formula	symmetry	case	method	remark	result
non-crystalline Al2O3 layer over a non-crystalline Si3N4 underlayer	-	O atom (bonded to 1 Si at 1.77 Å and 3 Al at 1.94 to 2.21 Å; 1.6 Å into the amorphous Al2O3 from the interface) in a stack	HSE06 ΔSCF	atoms' shifts narrowly missed their lab check; one small model of the interface	ΔBE(O 1s) vs. the amorphous Al2O3 interior mean 0.73 eV
gas-phase ion-pair formation e⁻ + SiMeF2 → SiMeF⁺ + F⁻ + e⁻	-	-	r2SCAN-D4//ωB97X-D3(BJ)	not checked against measurements	thermochemical onset at 0 K 10.71 eV
methyl-functionalized amorphous SiO2 (model of SiOCH) with 2.8 Si-CH3/nm² and 1.4 OH/nm²	-	reaction O-H* + Ru(EtCp)2 → O-Ru(EtCp)* + EtCpH (Ru(EtCp)2 = bis(ethylcyclopentadienyl)ruthenium) at a full inhibitor layer of butyl(dimethylamino)dimethylsilane (bound by SiMe2(nBu)(NMe2) + H* → SiC6H15* + C2H7N; 0.7 per nm²), in-plane cell area 1.45 nm², pressure of the gas 10 Pa	transition-state theory on rev-vdW-DF2//r2SCAN+rVV10	not checked against measurements; one patch of a glass that a learned potential made; the slab may have a lower form; with estimated vibrations	log10 of the site-normalised net rate (s⁻¹) at 150 °C, parallel reactions not considered -28.1; log10 of the site-normalised net rate (s⁻¹) at 250 °C, parallel reactions not considered -22.0; log10 of the site-normalised net rate (s⁻¹) at 350 °C, parallel reactions not considered -17.9
amorphous SiOCN with 11% H (modelled as Si40O40N18C10H14)	-	one triplet O2 molecule, at one cell's bottleneck, in a ring of 11 Si, 1 C, 3 N and 7 O atoms, centred 2.2 Å from the nearest atom of the undisturbed glass, closest contact O to H 2.36 Å	r2SCAN+rVV10	the glass is a bond-switching model; the search can miss sites where the gas takes an electron or reacts	jump length across the barrier 5.1 Å; maximum net host-atom displacement Δr_max for the jump 0.1 Å; single-hop migration barrier from the shallower site (coarser settings) 0.25 eV; migration energy Em for that individual jump from its deeper side, computed with coarser settings 0.25 eV
HfN	Fm-3m	substitutional Mn on the Hf site at the coherent (111) twin boundary with the mirror plane on the cation layer	RPBE on r2SCAN geometries	not checked against measurements	segregation energy at the site closest to the fault plane (negative = bound) 0.404 eV; segregation energy at the lowest-energy site near the fault (negative = bound) 0.046 eV
As in place of one Si atom 3.1 Å below the Ni-terminated δ-Ni2Si(100) surface	-	axes b < a < c	r2SCAN+rVV10 on rescaled rev-vdW-DF2 geometries	the same calculation in rev-vdW-DF2 missed its lab check on pure metals; the clean slab may be magnetic; run without spin, though it may be magnetic	formation energy of substitutional As at the Si site relative to AsH3(g) − 3/2 H2(g) and Si(s) 0.42 eV
GaN	-	V_{N}–H_{i} pair, charge +1, spin 1/2, about Cs symmetry, nucleus: Ga with 1 H at 1.79 Å and 3 N at 1.90 to 1.91 Å, 3.46 Å from the atom with the most spin	HSE06 hybrid DFT	this charge is never the stable one; the isotropic part lacks core polarization	Fermi contact term for ⁶⁹Ga 98.9 MHz; ⁶⁹Ga anisotropic hyperfine parameter b (A∥ = a + 2b) 9.25 MHz
O vacancy near the amorphous HfO2/amorphous In2O3 interface	-	0.7 Å deep in the a-HfO2 layer measured from interface 2, bonded to 2 Hf and 2 In	TASK	one site in one model; one charge is only metastable; a nearby site is lower; a lower state of another sort isn't counted; not converged with the cell's size; a lower structure may be missing; the same calculation in HSE06 missed its lab check	ε(+2/0) − E_VBM, a-In2O3 3.09 eV
amorphous InGaZnO4 of low density (5.53 g/cm³)	-	O atom (bonded to 1 Ga and 3 Zn at 1.83 to 2.23 Å), defect-free, quenched sample 5	r2SCAN with semicore states	such values missed their lab check; a learned potential made the glass	C_Q(¹⁷O) -2.40 MHz
In2O3 with an amorphous structure	-	O atom (bonded to 4 In; 3.30 Å from the defect) at interstitial H (charge +1; as a hydroxyl; nearest metals In at 2.6 Å, In at 2.7 Å, In at 2.8 Å, In at 2.9 Å and In at 3.1 Å)	r2SCAN meta-GGA	such values missed their lab check; a learned potential made the glass	C_Q(¹⁷O) -2.00 MHz; EFG asymmetry parameter η 0.63
bilayer of H-MoSTe (S-Mo-Te from the bottom) on MoSe2 in AbA BcB stacking	-	stacking sequence read from the bottom up, capital letters denote anions, lattice-matched by strain	optB86b-vdW	not checked against measurements; sensitive to the choice of valence shells	vdW gap d_vdW (atomic plane to atomic plane) 3.010 Å
indium-doped HfO2, monoclinic P21/c polymorph, 6.25% cation-site substitution, 1.56% of O sites vacant as compensation	-	0% biaxial strain relative to the polar phase's (001) plane, lowest-energy orientation for this phase, one Hf30In2O63 SQS cell	r2SCAN+rVV10	-	effective coordination number (ECN) of In 6.1; mean bond length at In sites 2.170 Å; effective coordination number (ECN) of Hf 6.7; mean bond length at Hf sites 2.123 Å; effective coordination number (ECN) of O 3.4; mean bond length at O sites 2.125 Å
clean RuAl(110) surface	-	C atom (in C4H9S; bonded to 2 H, C and S) of reacted BuSH (split into C4H9S (on Ru) and H (on Ru)), adsorbed at a surface density of 1.00 × 10¹⁴ per cm²	r2SCAN ΔSCF on r2SCAN+rVV10 geometries	not checked against measurements; other products may be lower	core-level C 1s binding-energy shift (relative to C bonded to 2 H, C and S in gaseous BuSH, after adding the adsorbate-free surface's work function) -2.05 eV; initial-state part of the C 1s shift (relative to C bonded to 2 H, C and S in gaseous BuSH, after adding the adsorbate-free surface's work function) 0.76 eV; final-state (screening) part of the C 1s shift (relative to C bonded to 2 H, C and S in gaseous BuSH, after adding the adsorbate-free surface's work function) -2.81 eV
non-crystalline In–Ga–Zn oxide with [In]:[Ga]:[Zn] = 4:2:3	-	O atom (bonded to 3 In and 1 Ga; 3.78 Å from the defect) at an O vacancy (charge 0; the missing O was bonded to 3 In and 1 Zn; nearest metals In at 1.7 Å, In at 2.1 Å, Zn at 2.4 Å, In at 2.7 Å and Zn at 3.1 Å)	HSE06 on r2SCAN geometries	such values missed their lab check; a learned potential made the glass; it may ionize in a larger cell	C_Q(¹⁷O) 3.13 MHz
CH(O)CHCHCHCHCH ring adsorbed on Mo(321)	-	-	optB88-vdW//rev-vdW-DF2	the same calculation in rev-vdW-DF2 missed its lab check	formation energy relative to H2O(g), CH4(g) and H2(g) 3.69 eV
O vacancy with added N near the interface of SiO2 on Si3N4	-	distance from interface 1 into the amorphous Si3N4: 0.2 Å	HSE06 hybrid DFT	one site in one model; not checked against measurements	binding energy with respect to atomic N (positive = exothermic binding), q = 0 → 0 5.08 eV; Eb(N) at EF = EV of a-Si3N4 (vs. free N atom, Eb > 0 means bound) 5.08 eV; dissociation energy for release of a free N atom, EF at midgap of a-Si3N4 5.98 eV
zinc-blende SiGe	-	Cd_{Si} defect, an ordered alloy, charge -2, atom: Si with 4 Ge at 2.37 to 2.41 Å, 3.9 Å from the defect	r2SCAN ΔSCF	such values missed their lab check; one k-point can split like atoms by about 0.3 eV; the frozen core may make Si's shifts 10 to 20% too large	Si 2p binding energy shift with respect to the pristine bulk -0.57 eV; initial-state Si 2p binding-energy shift with respect to the pristine crystal -0.57 eV; final-state contribution to the Si 2p core-level shift relative to the perfect crystal 0.00 eV
the reaction Ir(CH2CHCH2)3(g) → Ir(s) + 21/4 C(s) + 15/4 CH4(g)	-	-	r2SCAN+rVV10//rev-vdW-DF2	this method missed its lab check, putting depositions too far uphill	ΔEel for the reaction -5.74 eV; ΔG_rxn (200 °C, each gas at 1 bar) -7.47 eV; ΔG_rxn (300 °C, each gas at 1 bar) -7.79 eV; ΔG_rxn (400 °C, each gas at 1 bar) -8.11 eV
bare Ru(0001) facet	-	reaction C5H5* + H* → CpH (ligand's removal by adsorbed hydrogen; following CpH → C5H5* + H*), surface cell area 1.01 nm²	r2SCAN+rVV10	-	Bader charge of the reacting H atom at the transition state -0.04 e
LaOs2B2	Fddd	r2SCAN-relaxed structure, a < b < c	r2SCAN with spin–orbit coupling + Boltzmann transport with a constant relaxation time	the same calculation in r2SCAN missed its lab check on Hall coefficients for a constant mean free path; the mean Hall coefficient's sign depends on the scattering that is assumed; so anisotropic that a polycrystal's value can lie far from the mean	initial slope dρ_H/dB of the ordinary Hall resistivity for B ∥ a at 295 K (negative if electron-like) -4.45 ×10⁻¹⁰ m³/C; ordinary Hall coefficient for B ∥ b and ωcτ ≪ 1 at 295 K (RH < 0 for electrons) -3.03 ×10⁻¹⁰ m³/C; low-field ordinary Hall coefficient RH at 295 K for B ∥ c 0.947 ×10⁻¹⁰ m³/C; orientation-averaged normal Hall coefficient at 295 K (low field, negative for n-type conduction) -2.18 ×10⁻¹⁰ m³/C
amorphous ternary oxide containing indium and zinc in a mole ratio of 1 to 5	-	O atom (bonded to 4 Zn; 2.64 Å from the defect) at an O vacancy (charge 0; the missing O was bonded to 1 In and 3 Zn; nearest metals Zn at 1.7 Å, Zn at 1.8 Å, Zn at 2.1 Å, In at 2.2 Å and Zn at 2.9 Å)	r2SCAN meta-GGA	not checked against measurements; a learned potential made the glass; it may ionize in a larger cell; with the core hole its sign may differ	initial-state O 1s core-level shift (CLS) from the mean O binding energy in the defect-free film 0.55 eV; O 1s binding energy shift in the initial-state approximation, relative to the same atom without the defect 0.37 eV
aqueous cleavage of the In-O bond of In(OH)2(H2O)-OGa(OH)2(H2O) (a cluster model of an oxide of In, Ga, Zn or Sn, such as IGZO or ITO) by H3PO4	-	3 additional explicit water molecules, 1 M etchant, pathway in which the metal first binds the incoming group	PBE0-D3(BJ)/SMD//B3LYP-D4	this method missed its lab check; includes the metal's uptake of water; the metal may hold too few waters; forms with a further bridge, which can be much lower, were left out	relative Gibbs energy of the post-reaction complex (25 °C, separated reactants as zero) -58.9 kJ/mol
NiAl	Pm-3m	stretched along [111] with all other stress components relaxed to a constant 8 GPa hydrostatic pressure, stress and strain in excess of their hydrostatic values	RPBE	-	tensile stress (true) at 1% extension 2.98 GPa; tensile stress (true) at 2.5% extension 6.94 GPa; tensile stress (true) at 5% extension 12.5 GPa; tensile stress (true) at 7.5% extension 16.8 GPa; tensile stress (true) at 10% extension 20.0 GPa; tensile stress (true) at 12.5% extension 22.1 GPa
amorphous In-Zn oxide (In:Zn = 1:1)	-	O atom (neighbours Zn at 1.97 Å (which has 4 O), Zn at 1.99 Å (5 O), In at 2.21 Å (6 O), In at 2.29 Å (6 O); 2.65 Å from the defect) at interstitial H (charge 0; as H on metal; nearest metals Zn at 1.8 Å, Zn at 1.8 Å, Zn at 2.9 Å, Zn at 3.1 Å and In at 3.6 Å)	r2SCAN meta-GGA	a learned potential made the glass; this form is never the stable one in HSE06	Fermi contact coupling A_iso of ¹⁷O -17.8 MHz; smallest-magnitude principal value of the ¹⁷O hyperfine tensor -4.7 MHz; ¹⁷O hyperfine tensor eigenvalue of second-largest magnitude -4.8 MHz; largest-magnitude principal component of the oxygen-17 hyperfine interaction -43.9 MHz
gas-phase DEA pathway from Zr(NH2)4 to the fragment anion NH2⁻ and its neutral counterpart Zr(NH2)3	-	-	B2GP-PLYP-D3(BJ)//ωB97X-D3(BJ)	not checked against measurements	thermochemical onset at 0 K 3.61 eV
(111) crystal plane of beta-phase PbF2, as a surface	-	reaction Pb* + F* + CH4(g) → Pb(CH3)* + HF(g) at a top Pb atom (originally bonded to 7 F), surface unit cell of 1.35 nm²	RPBE//r2SCAN+rVV10	not checked against measurements	reaction energy of the ligand's uptake 4.05 eV
TaSi2	P6222	vacancy-mediated Si self-diffusion jump, jump distance 2.62 Å, fractional displacement (0.32, 0.63, 0)	RPBE + a wind-force scattering model	the same calculation in r2SCAN missed its lab check; the calculated sign isn't robust; its sign is often wrong in transition metals	K (= Z*w·ρ, j ∥ jump direction, negative along the electron flow) 3 μΩ·cm
the gas-phase ion-pair formation e⁻ + Ge(SiH3)3 → Ge(SiH3)2⁻ + SiH3⁺ + e⁻	-	-	B2GP-PLYP-D3(BJ)//ωB97X-D3(BJ)	not checked against measurements	thermochemical onset at 0 K 8.50 eV
reaction of MoO2Cl2 with Si2Cl6 to form MoO2(SiCl3)Cl and SiCl4 in the gas phase	-	-	transition-state theory with Eckart tunneling on ωB97M-V//ωB97X-D3(BJ)	not checked against measurements	log₁₀[k∞(100 °C)/(cm³ molec⁻¹ s⁻¹)] -48.0; log₁₀[k∞(200 °C)/(cm³ molec⁻¹ s⁻¹)] -41.2; log₁₀[k∞(300 °C)/(cm³ molec⁻¹ s⁻¹)] -36.7; log₁₀[k∞(400 °C)/(cm³ molec⁻¹ s⁻¹)] -33.6
Kr + Nb system (two neutral atoms in free space)	-	lowest-lying state found, measured from the free-atom dissociation limit	scalar-relativistic Hartree-Fock	not checked against measurements	interaction energy ΔE_int at 0.7 Å 726.9 eV; interaction energy ΔE_int at 0.8 Å 460.5 eV; interaction energy ΔE_int at 0.9 Å 302.0 eV; interaction energy ΔE_int at 1 Å 201.5 eV; interaction energy ΔE_int at 1.1 Å 137.0 eV; interaction energy ΔE_int at 1.2 Å 93.63 eV
silicon (100) surface, 2×1 dimer reconstruction, with one hydrogen atom on each dimer atom	-	BCl3 adsorbed, 1.18 nm² surface unit cell	r2SCAN+rVV10	-	difference in cell dipole moment, after minus before adsorption (positive if its positive end points outward) -0.01 e Å; shift in the adsorption energy due to zero-point vibrations 0.01 eV; adsorption entropy ΔS_ads at 250 °C and 1 bar, harmonic approximation -138 J/(mol K)
H_i defect in amorphous In-Ga-Zn oxide, cation ratio In:Ga:Zn = 1:3:2	-	168-atom supercell, sample 6, EF at the CBM, referenced to ½H2	HISS	a learned potential made the glass; not checked against measurements	minimum formation energy among the sites for charge +1 -0.13 eV; minimum formation energy across sites in the -1 charge state, excluding non-hydride configurations at -1 0.21 eV; most-stable-site formation energy (charge -1, OH plus two adjacent trapped electrons) -0.19 eV